{"compound": "Co-Cu-Sn compound CoCu₄Sn", "space_group": "F4̄3m", "method": "r2SCAN", "remark": "not the ground state", "average volume per atom [A^3/atom]": 13.4}